Calculated properties

rSCAN gives trigonal Cd₆S₂Se₃Te in P31m, no. 157 (remark: doubtful: it includes the strain energy of another functional's geometry) a formation energy of -0.7 eV atom⁻¹.